Ag$_3$CuAu$_2$In$_2$ intermetallic (space group Pmm2) by DFT (LDA) (remark: doubtful: it includes the strain energy of another functional's geometry) => ΔE$_{mix}$ vs. Pmm2 Ag$_3$Cu$_3$In$_2$ and Pmm2 Ag$_3$Au$_3$In$_2$ -15.68 meV atom⁻¹